MgZn2O3 (space group P-3m1), at 6 GPa
functional: PBE
volume: 9.7 A^3/atom

Zn2PI (space group P3m1)
functional: LDA
bulk modulus K: 43 GPa

Fe13Sn3 (space group Pm-3m)
functional: PBE
N(E) within ~0.4 eV of E_F: 0.868 states/eV per atom
spin polarization near E_F: -24.19 %
largest atomic spin magnetic moment: 2.620 Bohr magnetons

L21 VMn2Al
functional: PBE
remark: doubtful
magnetization M: 0.50 μB/atom
experimental value: saturation moment per atom = 0.5 μB (L2_1 Heusler)